We ran r²SCAN+D3(BJ) on In<sub>3</sub>TlH<sub>4</sub>Se<sub>4</sub> [P1] (on the lattice of TlIn3H4S4) and found that its mean nearest-neighbor separation is 1.984 Å and its average distance from the Se site to the atoms in its nearest-neighbour shell is 2.649 Å.
We ran PET-MAD-S 1.6+D3(BJ) (machine-learned potential) on PtSnTiS<sub>6</sub> [P3m1] (+1.8% shear strain between [1-100] and [11-20]) (remark: without LO-TO splitting) and found that its maximum zone-center phonon frequency (no LO-TO splitting) is 384 cm⁻¹.